First-principles data

crystal & symmetry & method & mean atomic volume [Å^3/atom] \\
\hline
La₂Ti₅O₁₃ & Pba2, No. 32 & r2SCAN & 11 \\
MgBe5N4 & P2/m & HSE06 & 7 \\
RaPbGe & Pnma & r2SCAN & 37 \\
Zn₂AlO₂N & Cmc2₁, No. 36 & r2SCANh & 11 \\